First-principles data

bare amorphous InGaZnO4 substrate, surface Zn atom (bonded to 3 O, and to N of the adsorbate; 1.6 Å below the adsorbate-free surface's top heavy atom) beside intact adsorbed NH3, surface concentration Γ = 0.86 nm⁻²
functional: PBEsol ΔSCF on r²SCAN+rVV10 geometries
remark: its lab check passed, but had no case like this; one small patch, and a learned potential made the glass
core-level Zn 2p3/2 binding-energy shift (relative to the substrate's own line): 0.40 eV

hydroxyl-covered wurtzite-type ZnO(0001) bearing 5.6 bridge-bonded OH groups per square nanometer, surface Zn atom (bonded to 3 O, and to O of the adsorbate; 1.4 Å below the adsorbate-free surface's top heavy atom) beside the adsorbed product of the step OH* + CF3COOH → O2CCF3* + H2O, surface concentration Γ = 0.92 nm⁻²
functional: HSE06 ΔSCF on r²SCAN+rVV10 geometries
remark: its lab check passed, but had no case like this; the slab has an unscreened polarization field; the slab's own field lowers the top's lines by roughly 0.2 eV against the substrate's; the product may have lower forms
core-level Zn 2p3/2 binding-energy shift (relative to the substrate's own line): 0.22 eV